DFT results

Ca7MgV8O16 [C2/m], (12-1) surface; r²SCAN (remark: may be polar); E_surf: 1.04 J/m^2
trigonal ZrCu₆Si₂ [#164]; r²SCAN; shear modulus: 57 GPa; Young's modulus: 152 GPa